{"formula": "Rb4SnO4", "sg": "P-1", "xc": "r2SCAN", "remark": "without LO-TO splitting", "highest zone-center phonon [cm-1]": 635}
{"formula": "monoclinic SnGeO3", "sg": "#14", "xc": "r²SCAN+rVV10", "remark": "has imaginary modes; without LO-TO splitting", "highest zone-center phonon [cm-1]": 816}